Formula; Case; Method; Remark; net GPC (Rh, 100 °C) [atoms/nm²]
thermal ALD of Rh on Rh(211) from [RhCl(PF3)2]2, then SiH4; doses: 10 Pa for 2 s then 100 Pa for 10 s, with 5 s purges; a mean-field microkinetic model on RPBE//rev-vdW-DF2 (worse than guessing on published processes); "this model missed its lab check; every site acts as a step edge in the model; some by-products' volatility is assumed; saturation is unsure, as dense layers rebuild the surface; no growth of Rh, with solid Rh3Si4 favoured; that may be false, as this functional puts deposition too far uphill"; 0.00